DFT results

initially bare NiSi(010), in the setting Pnma, whose b is the shortest axis, after adsorbing 10.6 N per nm², 1.13 nm² cell | r2SCAN+rVV10 (remark: a rebuilt layer, which a real surface needn't reach; from a provisional projection; the starting surface has a lower form) | mean ICOHP of the intact back bonds to Ni before the modification (surface Si bonded to 3 N of the added atoms) -1.62 eV | mean ICOHP of the intact back bonds to Ni after the modification (surface Si bonded to 3 N of the added atoms) -1.71 eV